Simulation summary

| formula | symmetry | functional | result |
|---|---|---|---|
| RhPt$_{2}$B | Pmmn, no. 59 | r2SCAN | closest Rh–B contact distance 2.09 Å; closest Pt–B contact distance 2.17 Å |
| LiInZrBr6 | P-31c | r2SCAN+rVV10 | closest Zr–Br contact distance 2.64 Å; closest Li–Br contact distance 2.71 Å; closest In–Br contact distance 3.19 Å |
| BaSb$_{2}$Se$_{4}$ | Cmcm, no. 63 | r2SCAN+rVV10 | closest Sb–Se contact distance 2.76 Å; closest Ba–Se contact distance 3.17 Å |
| LaNi2P4 | I4/mmm | r2SCAN | closest Ni–P contact distance 2.19 Å; closest La–P contact distance 3.13 Å |
| AgIn$_{2}$Sn | P4/mmm, no. 123 | r2SCAN | closest Ag–In contact distance 3.02 Å; first-neighbor distance r(Sn–Sn) 3.24 Å |
| Na$_{3}$PbF$_{7}$ | Cm, no. 8 | r2SCAN | closest Pb–F contact distance 2.11 Å; closest Na–F contact distance 2.26 Å |
| CaHf(SO$_{4}$)$_{3}$ | R3c, no. 161 | r2SCAN | closest S–O contact distance 1.44 Å; closest Hf–O contact distance 2.06 Å; closest Ca–O contact distance 2.29 Å |
| Sc$_{4}$Rh$_{2}$Ag | R$\bar{3}$m, no. 166 | r2SCAN | closest Sc–Rh contact distance 2.71 Å; closest Sc–Ag contact distance 2.87 Å |
| Cs$_{2}$NaAgF$_{6}$ | Fm$\bar{3}$m, no. 225 | r2SCAN | closest Ag–F contact distance 2.09 Å; closest Na–F contact distance 2.33 Å; closest Cs–F contact distance 3.13 Å |
| RaSiO$_{2}$(OH)$_{2}$ | P2$_{1}$/c, no. 14 | r2SCAN | closest H–O contact distance 0.96 Å; closest Si–O contact distance 1.59 Å; closest Ra–O contact distance 2.79 Å |
| TlAgRuF$_{6}$ | C2, no. 5 | r2SCAN | closest Ru–F contact distance 1.92 Å; closest Ag–F contact distance 2.39 Å; closest Tl–F contact distance 2.73 Å |
| AgCuMnCl$_{6}$ | P$\bar{3}$1c, no. 163 | r2SCAN+U | closest Cu–Cl contact distance 2.39 Å; closest Mn–Cl contact distance 2.49 Å; closest Ag–Cl contact distance 2.68 Å |
| CaAu$_{2}$Zn$_{6}$ | P4/mmm, no. 123 | r2SCAN | closest Au–Zn contact distance 2.62 Å; first-neighbor distance r(Zn–Zn) 2.68 Å; closest Ca–Au contact distance 3.15 Å |
| BaSrCeFeO$_{6}$ | F$\bar{4}$3m, no. 216 | r2SCAN+U | closest Fe–O contact distance 1.95 Å; closest Ce–O contact distance 2.19 Å; closest Ba–O contact distance 2.94 Å; closest Sr–O contact distance 2.94 Å |
| Ti4Mo2Ge3C3 | C2/c | r2SCAN | closest Mo–C contact distance 2.08 Å; closest Ti–C contact distance 2.10 Å; closest Mo–Ge contact distance 2.69 Å |
| La$_{3}$Al$_{2}$I$_{2}$ | C2/m, no. 12 | r2SCAN+rVV10 | first-neighbor distance r(Al–Al) 2.57 Å; closest La–Al contact distance 3.17 Å; closest La–I contact distance 3.23 Å |
| Ac2IF5 | Immm | r2SCAN | closest Ac–F contact distance 2.37 Å; closest I–F contact distance 3.55 Å |
| KNaAgF$_{6}$ | C2, no. 5 | r2SCAN | closest Ag–F contact distance 1.93 Å; closest Na–F contact distance 2.23 Å; closest K–F contact distance 2.61 Å |
| Li$_{4}$OCl$_{2}$ | I4/mmm, no. 139 | r2SCAN | closest Li–O contact distance 1.89 Å; closest Li–Cl contact distance 2.53 Å |
| Pu2Br2F3 | C2/m | r2SCAN+U | closest Pu–F contact distance 2.42 Å; closest Pu–Br contact distance 3.07 Å |
| VPd$_{12}$Sb$_{3}$ | P4/mmm, no. 123 | r2SCAN | first-neighbor distance r(Pd–Pd) 2.75 Å; closest V–Pd contact distance 2.75 Å; closest Pd–Sb contact distance 2.79 Å |
| LaCrC2 | Amm2 | r2SCAN | first-neighbor distance r(C–C) 1.43 Å; closest Cr–C contact distance 2.01 Å; closest La–C contact distance 2.74 Å |
| RhPd$_{14}$Cu | Amm2, no. 38 | r2SCAN | closest Pd–Cu contact distance 2.71 Å; closest Rh–Pd contact distance 2.71 Å; first-neighbor distance r(Pd–Pd) 2.72 Å |
| VBr$_{2}$Cl | Cmcm, no. 63 | r2SCAN+U+rVV10 | closest V–Cl contact distance 2.40 Å; closest V–Br contact distance 2.54 Å |
| CsV$_{3}$O$_{8}$ (cesium trivanadate) | P2$_{1}$/m, no. 11 | r2SCAN | closest V–O contact distance 1.59 Å; closest Cs–O contact distance 3.03 Å |
| Rb$_{2}$TlIrCl$_{6}$ | Pmmn, no. 59 | r2SCAN+rVV10 | closest Ir–Cl contact distance 2.35 Å; closest Tl–Cl contact distance 2.92 Å; closest Rb–Cl contact distance 3.43 Å |
| Ti$_{5}$Ta$_{4}$Nb$_{2}$ | P$\bar{1}$, no. 2 | r2SCAN | closest Ti–Nb contact distance 2.79 Å; first-neighbor distance r(Ti–Ti) 2.80 Å; closest Ta–Nb contact distance 2.81 Å; first-neighbor distance r(Ta–Ta) 2.81 Å |
| ordered TaTe$_{1.5}$S$_{0.5}$ | P$\bar{1}$, no. 2 | r2SCAN+rVV10 | closest Ta–S contact distance 2.42 Å; closest Ta–Te contact distance 2.75 Å |
| WMnFeGa | F$\bar{4}$3m, no. 216 | r2SCAN | closest Mn–Ga contact distance 2.58 Å; closest W–Fe contact distance 2.58 Å; closest W–Mn contact distance 2.58 Å |
| K2NiTeO6 | R3 | r2SCAN+U | closest Ni–O contact distance 1.90 Å; closest Te–O contact distance 1.94 Å; closest K–O contact distance 2.52 Å |
| Rb$_{3}$Ag$_{4}$Br$_{9}$ | R$\bar{3}$m, no. 166 | r2SCAN+rVV10 | closest Ag–Br contact distance 2.69 Å; closest Rb–Br contact distance 3.46 Å |
| Ti$_{2}$PdN | R3m, no. 160 | r2SCAN | closest Ti–N contact distance 2.06 Å; closest Ti–Pd contact distance 2.75 Å |